Calculated properties

Calculations on a •N≡Si2Ga dangling bond with an added H, near the interface of Si3N4 on polar-face GaN (1.1 Å into amorphous Si3N4 from interface 1 (Ga face, (0001), of GaN)) with r²SCAN (remark: one site in one model; a lower structure may be missing; a form with H as a separate proton is probably lower; not checked against measurements) yield a H binding energy (positive if bound) relative to interstitial H 1.8 Å into amorphous Si3N4, Fermi level at the VBM of GaN of -1.63 eV.